First-principles data

[r2SCAN+rVV10] a free-standing (111) film of 5 cation layers cut from polar orthorhombic (Pca21) ZrO2, polar axis c, with 2 × (O replaced by 2 F) on each face per 46 Å² cell (remark: not checked against measurements; it may have no barrier to the lower form; only metastable; the k-mesh can miss a band edge): electron affinity (from the bulk band edge, polarization's positive face) = 3.86 eV, electron affinity (from the bulk band edge, polarization's negative face) = 5.16 eV
[one-shot HSE06 on r2SCAN+rVV10 orbitals and geometries] free-standing (001)-cut slab of Pbca TiO2 (brookite) containing 5 layers of metal atoms, hkl relative to a 9.2 Å × 5.4 Å × 5.1 Å cell, unpassivated (remark: not checked against measurements; one-shot gaps come out too wide in this compound; the k-mesh can miss a band edge): electron affinity (from the bulk band edge, mean of both faces) = 3.93 eV
[r2SCAN+rVV10] (11-20)-cut slab of B4 (wurtzite, P63mc) ZnO with 5 cationic layers and vacuum on both sides, without adsorbed species (remark: not checked against measurements; the k-mesh can miss a band edge): electron affinity (from the bulk band edge, mean of both faces) = 5.12 eV
[one-shot HSE06 on r2SCAN+rVV10 orbitals and geometries] free-standing (010) slab of polar orthorhombic (Pca21) HfO2 with 4 cation layers, bulk P along [001], H2O surface density of 2 per 26 Å² on each of the two faces (remark: not checked against measurements; sensitive to the arrangement of H; the k-mesh can miss a band edge): electron affinity (from the bulk band edge, mean of both faces) = 1.74 eV
[one-shot HSE06 on r2SCAN+rVV10 orbitals and geometries] free-standing (101) slab of polar orthorhombic (Pca21) Hf0.5Zr0.5O2 with 8 cation layers, c as the polar axis, Hf layers alternating with Zr layers, 37 Å² surface cell with 4 H2O added to each side and 1 H⁺ removed from the positive side and placed on the negative side (remark: not checked against measurements; some molecules are loosely bound and turn easily; sensitive to the arrangement of H; the k-mesh can miss a band edge): electron affinity (from the bulk band edge, polarization's positive face) = 1.32 eV, electron affinity (from the bulk band edge, polarization's negative face) = -0.01 eV
[one-shot HSE06 on r2SCAN+rVV10 orbitals and geometries] unsupported MgO(110) film (NaCl structure, Fm-3m, 10 cation layers), 2×2 cell, with 1 × (O replaced by 2 F) on each face per 50 Å² cell (remark: not checked against measurements; the k-mesh can miss a band edge): electron affinity (from the bulk band edge, mean of both faces) = 0.95 eV